First-principles data

[HSE06 on r2SCAN geometries] amorphous indium-gallium oxide (1:2 In:Ga), O atom (bonded to 3 In and 1 Ga; 3.18 Å from the defect) at an O vacancy with one H 4.3 Å away (charge +1; as H on metal; the missing O was bonded to 1 In and 2 Ga; the metals nearest to the vacant site are Ga at 1.9 Å, In at 2.0 Å, Ga at 2.3 Å, In at 2.9 Å and Ga at 3.5 Å) (remark: such values missed their lab check; a learned potential made the glass): ¹⁷O QCC (C_Q) = 3.38 MHz
[HSE06 ΔSCF on r2SCAN geometries] amorphous Ga-Zn oxide (Ga:Zn = 1:2), metal with a share of the trapped electrons at an O vacancy (charge 0) (remark: not checked against measurements; a learned potential made the glass; some sites include a lasting rearrangement of the glass): Zn 2p ⟨ΔE_b⟩ over 24 Zn sites (zero at the mean Zn binding energy of the film without defects) = -0.04 eV, minimum Zn 2p core-level shift (CLS) across 24 Zn sites, referenced to the mean Zn binding energy in the defect-free film = -0.53 eV, Zn 2p binding energy minus its mean over Zn atoms in the defect-free film, highest of 24 sites where the atom in question is Zn = 0.51 eV, 1σ spread of the Zn 2p core-level binding-energy shift over 24 sites where that atom is Zn = 0.27 eV, average Zn 2p binding energy shift of the 4 Zn atoms coordinated by 2 O, with respect to the Zn average in the defect-free film = 0.15 eV, average Zn 2p binding energy shift of the 19 Zn atoms coordinated by 3 O, with respect to the Zn average in the defect-free film = -0.10 eV
[LAK on r2SCAN geometries] amorphous In-Ga-Zn oxide (In:Ga:Zn = 1:3:6), Zn atom (with a share of the trapped electrons; neighbours O at 1.91, 1.96 and 2.48 Å; nearest metal Ga at 2.51 Å; 1.54 Å from the defect) at an O vacancy holding one H (charge -1; as H on metal; the missing O was bonded to 1 In, 1 Ga and 2 Zn; nearest metals Zn at 1.5 Å, Ga at 1.7 Å, Zn at 2.0 Å, In at 2.6 Å and Ga at 3.5 Å) (remark: such values missed their lab check; a learned potential made the glass; metals trap two of the electrons, and in HSE06 such forms are almost never as stable as charge +1): C_Q(⁶⁷Zn) = 39.4 MHz, electric field gradient asymmetry parameter = 0.44
[HSE06 ΔSCF on r2SCAN geometries] amorphous indium-gallium oxide (3:1 In:Ga), O atom (neighbours Ga at 1.83 Å (which has 5 O), Ga at 1.99 Å (6 O), In at 2.14 Å (5 O), In at 2.36 Å (5 O); 2.85 Å from the defect) at an O vacancy (charge 0; the missing O was bonded to 4 In; nearest metals In at 1.7 Å, In at 2.3 Å, In at 2.6 Å, In at 2.7 Å and Ga at 2.9 Å) (remark: not checked against measurements; a learned potential made the glass; it may ionize in a larger cell): O 1s core-level binding energy shift relative to the O average in the defect-free film = 0.38 eV
[binary-encounter-Bethe (BEB) theory on G0W0 levels//ωB97X-D3(BJ)] gaseous NHBr2, name: dibromoamine (remark: not checked against measurements): electron-impact total ionization cross section (TICS) at 70 eV = 10.7 Å², electron-impact total ionization cross section (TICS) at 100 eV = 10.2 Å², electron-impact total ionization cross section (TICS) at 200 eV = 7.74 Å², electron-impact total ionization cross section (TICS) at 500 eV = 4.40 Å², electron-impact total ionization cross section (TICS) at 1000 eV = 2.63 Å²
[r2SCAN on HSE06 geometries] zinc-blende InP (F-43m), P on In's site next to a vacancy of In, charge 0, spin 1/2, about Cs symmetry, nucleus: In with 4 P at 2.55 to 2.58 Å, 2.55 Å from the atom with the most spin, mean of 2 alike (remark: a lower, rearranged state exists): spin-up minus spin-down electron count in the atom's Voronoi cell = 0.003 electrons
[DD-r2SCAN] cubic boron nitride, B-on-N antisite defect (BN), net spin 0 μB at charge +4 and 1 μB at charge +3 (remark: one charge is never the lowest (negative U); an unsure charge correction; such values missed their lab check): vertical PL energy, conduction band electron captured by the defect at q = +4 = 3.76 eV, vertical absorption energy for exciting a valence band electron to the defect at charge +4 = 2.92 eV
[optB88-vdW on rev-vdW-DF2 geometries] pristine NiAl(110), ordered monolayer of the alcohol C8H18O (R-OH → RO* + ½ H2, R = octyl), 3.46 molecules per nm², 2 per cell (remark: this kind of calculation missed its lab check; such changes were mostly too negative; noisy by about 0.05 eV): WF shift vs. uncoated substrate = -1.77 eV
[hybrid DFT (HSE06)] c-silicon, Bi–Se complex (BiSi–SeSi), charge 0, spin 1/2, about C3v symmetry, nucleus: Si with 3 Si at 2.33 to 2.34 Å and 1 Se at 2.44 Å, with the most spin, mean of 3 alike (remark: probably depends on the cell's size; the isotropic part lacks core polarization): isotropic HFCC of ²⁹Si = -21.2 MHz, anisotropic HF interaction constant b for ²⁹Si (defined by A∥ = a + 2b) = -11.6 MHz
[optB88-vdW//rev-vdW-DF2] AlHCl2* → AlHCl* + Cl* over the clean Al-terminated D023-ZrAl3(110) surface (remark: this method puts whole depositions too far uphill): reaction energy relative to isolated adsorbed species, without coadsorbate interactions = 0.14 eV
[RPBE ΔSCF on r2SCAN+rVV10 geometries] pristine Cu(111), B atom (in BI; bonded to I, and to 3 Cu of the surface) of reacted BI3 (split into BI (on Cu) and 2 × I (on Cu)), coverage 1.14 per nm² (remark: its lab check passed, but had no case like this; other products may be lower): E_B(B 1s) (E_F = 0, calibrated to one experimental line) = 189.34 eV
[PBEsol on HSE06 geometries] low quartz (silica), Hf–S complex (HfSi–SO), charge +1, spin 1/2, about C1 symmetry, nucleus: S with 1 Si at 2.13 Å and 1 Hf at 2.74 Å, part of the defect and with the most spin (remark: the isotropic part lacks core polarization): isotropic ³³S hyperfine constant = 18.3 MHz, b(³³S) [A∥ = a + 2b] = 78.1 MHz
[one-shot HSE06 on r2SCAN+rVV10 orbitals and geometries] a free-standing (-111) film of 6 cation layers cut from monoclinic (P21/c) ZrO2, bare, doped with 2 In for Zr and 1 O vacancy per 44 Å² cell, dopants in the outermost cation layer (remark: not checked against measurements; the k-mesh can miss a band edge): ionization energy (IE) on the side nearer the dopant atoms = 7.11 eV, E_vac − E_VBM at the far surface = 7.60 eV, depth of the conduction band minimum below the vacuum level of the face near the dopants = 2.96 eV, E_vac − E_CBM at the far surface = 3.45 eV, calculated band gap (counting any surface states) = 4.15 eV
[r2SCAN+rVV10] bare amorphous Al2O3, surface O atom (bonded to 3 Al; 2.8 Å below the adsorbate-free surface's top heavy atom) beside intact adsorbed pyridine, coverage 0.90 per nm² (remark: one small patch, and a learned potential made the glass; a bond of the surface opens): shortest O–Al bond length = 1.77 Å, max. O-Al bond distance = 1.87 Å
[optB86b-vdW on r2SCAN geometries] MoSi2 (I4/mmm), Mg migration by the vacancy mechanism, on Si's site, paired with a vacancy of Si, rich limits set by the pure elements or spontaneous vacancies, ignoring other compounds (remark: the same calculation in r2SCAN missed its lab check; may not be converged with the cell's size; diffusion in real samples may be far faster): diffusion activation energy at the equilibrium vacancy concentration under Mo-rich conditions = 2.43 eV, diffusion activation energy at the equilibrium vacancy concentration under Si-rich conditions = 3.12 eV
[hybrid DFT (HSE06)] alpha-AlF3, Bi on the Al site: Bi–F nearest-neighbour bond length for charge +2 = 1.97 Å, Δr(Bi) from the lattice site, q = +2 = 0.00 Å, Bi–F nearest-neighbour bond length for charge +1 = 2.07 Å, Δr(Bi) from the lattice site, q = +1 = 0.01 Å, Bi–F nearest-neighbour bond length for charge 0 = 2.18 Å, Δr(Bi) from the lattice site, q = 0 = 0.03 Å
[DFT (r2SCAN)] 3C-silicon carbide, N–H complex (N_C–H_i), 3C polytype, charge 0, C2v symmetry, local vibrational mode: the 2nd highest of 4: KE(defect H)/KE(mode) = 0.94, KE(defect N)/KE(mode) = 0.04, angle of the mode eigenvector to a ⟨100⟩ axis at the defect's hydrogen atom = 2 deg
[HSE06 on r2SCAN geometries] amorphous In-Ga-Zn oxide (In:Ga:Zn = 2:3:1), In atom (bonded to 6 O; 2.60 Å from the defect) at interstitial H (charge +1; as a hydroxyl; nearest metals In at 2.5 Å, In at 2.6 Å, In at 2.8 Å, In at 2.9 Å and Ga at 3.1 Å) (remark: such values missed their lab check, which had only other elements; a learned potential made the glass): ¹¹⁵In C_Q = 165 MHz
[r2SCAN+rVV10//rev-vdW-DF2] SiCl/Rh(100), 1.16 nm² cell (remark: lies above a mixture of thinner and denser layers in rev-vdW-DF2): ΔE_f per adsorbate at θ = 3.4 nm⁻² (ref. SiH4(g), HCl(g), H2(g)) = -3.93 eV, ΔE_f per adsorbate at θ = 5.2 nm⁻² (ref. SiH4(g), HCl(g), H2(g)) = -3.96 eV
[r2SCAN-D4/SMD//B3LYP-D4] attack of HF(aq) that breaks the Si–N bond of SiF3-N(SiH3)2 (a cluster representing silicon nitride), 2 further explicit waters, etchant at 1 mol/L, associative path (remark: this method missed its lab check): complexation free energy at 25 °C (reactant complex minus separated reactants) = 24.7 kJ/mol, ΔG at 25 °C from the separated reactants to the first transition state (Si–F bond formation with hydrogen transfer) = 26.1 kJ/mol, free energy of intermediate 1 (adduct) at 25 °C with respect to the separated reactants = 4.7 kJ/mol, G(TS2, 2 H transfers) − G(separated reactants) at 25 °C = 16.0 kJ/mol, G_rel of intermediate 2 (adduct, 25 °C, reference: reactants at infinite separation) = -1.8 kJ/mol, G(TS3, Si-O forming) − G(separated reactants) at 25 °C = 10.1 kJ/mol
[PBE0-D3(BJ)//ωB97X-D3(BJ)] gas-phase reaction MoCp2 + Si(OH)(OSiH3)3 → MoH(OSi(OSiH3)3)Cp2, second reactant: a molecular model of a lone silanol; surface modeled: silica (remark: not checked against measurements): transition-state enthalpy relative to the separated reactants at 298 K for the triplet pathway = 64.2 kJ/mol
[rev-vdW-DF2] reaction Ru(cymene)(chd)* → Ru(chd)* + cymene* on Ru(10-15) precovered with 0.6 cymene per nm², 1.69 nm² cell, chd: 1,3-cyclohexadiene, cymene: p-cymene (remark: this method missed its lab check on clean surfaces' barriers; the barrier may be far too high, as the path may not begin at the reactant's lowest pose; the search may have missed a lower arrangement of the layer): E_TS − E(gas-phase reactant) = -4.34 eV
[r2SCAN+rVV10//rev-vdW-DF2] sublimation 1/2 Zr2(C6H15NSi)2(NMe2)4(s) → ZrC10H27N3Si(g) (C6H15NSi has SMILES CC[Si]([N-2])(CC)CC), molecular crystal, space group P21/c, 2 formula units per primitive cell, hypothetical packing copied from the Ti analogue (remark: the same calculation in rev-vdW-DF2 missed its lab check on differences between like compounds): energy of sublimation in the static-lattice approximation = 325.9 kJ/mol, enthalpy of sublimation at 298 K = 323.5 kJ/mol
[r2SCAN-D4/SMD//B3LYP-D4 with 12 explicit outer waters] aqueous half-reaction [WO3F(OH)]²⁻ + H2O + H⁺ + e⁻ ⇌ [WOF(OH)4]²⁻ (remark: the method's mean absolute error on like measurements is 0.30 V): E°_red (vs. SHE) = -0.83 V